{"compound": "Cu1 Pt1 Sn8", "space_group": "C222", "method": "HSE06", "average DOS within approximately ±0.4 eV of the Fermi level [states/eV per atom]": 0.336, "highest phonon frequency at q = 0 for the cell used in the calculation [cm^-1]": 156.4, "enthalpy of mixing ΔH_mix from the Ccce end members PtSn4 and CuSn4 [meV/atom]": 7.726}
{"compound": "HfZrSeTe3", "space_group": "Cm", "method": "optB88-vdW", "average DOS within approximately ±0.4 eV of the Fermi level [states/eV per atom]": 0.228}
{"compound": "TaMo3S4Se2Te2", "space_group": "P3m1", "method": "HSE06+D3(BJ)", "average DOS within approximately ±0.4 eV of the Fermi level [states/eV per atom]": 0.234}
{"compound": "Mo1 Ti1 V2", "space_group": "Immm", "method": "HSE06", "average DOS within approximately ±0.4 eV of the Fermi level [states/eV per atom]": 1.286}
{"compound": "Al3 Mg2 Ni1", "space_group": "P63/mmc", "method": "LDA", "average DOS within approximately ±0.4 eV of the Fermi level [states/eV per atom]": 0.329}
{"compound": "C2 Ge6 Si7 Ta1", "space_group": "Imm2", "method": "r2SCAN", "average DOS within approximately ±0.4 eV of the Fermi level [states/eV per atom]": 0.205}
{"compound": "Hf3ZrV4Sn4", "space_group": "Amm2", "method": "PBEsol", "average DOS within approximately ±0.4 eV of the Fermi level [states/eV per atom]": 0.686, "highest phonon frequency at q = 0 for the cell used in the calculation [cm^-1]": 281.0}
{"compound": "Ag4 S3", "space_group": "I41/amd", "method": "r²SCAN+D3(BJ)", "average DOS within approximately ±0.4 eV of the Fermi level [states/eV per atom]": 0.376}